Simulation summary

Compound & System & Functional & Remark & Initial mean Bader charge of surface In later bonded to 3 added Cl [e] & Post-modification mean Bader charge of surface In bound to 3 added Cl [e] & Mean In–O back-bond length before modification, for back bonds that stay intact, surface In bonded to 3 of the added Cl [Å] & Mean d(In–O) of intact back bonds, post-modification, surface In with 3 added Cl [Å] \\
\hline
initially bare a-InGaZnO₄ after replacement of 3.4 O/nm² with Cl (2 Cl per O replaced) & 1.16 nm² cell & r2SCAN+rVV10 & a rebuilt layer, which a real surface needn't reach; one patch of a glass that a learned potential made & 1.84 & 1.82 & 2.184 & 2.172 \\